First-principles data

r²SCAN run on Sc2Zr3N6 in C2/m finished: cell volume per atom = 12.8 Å^3/atom
r²SCAN+D4 run on orthorhombic ZrPo2Te3 in Cmcm, orthorhombic (remark: without spin-orbit coupling) finished: computed bandgap energy = 0.00 eV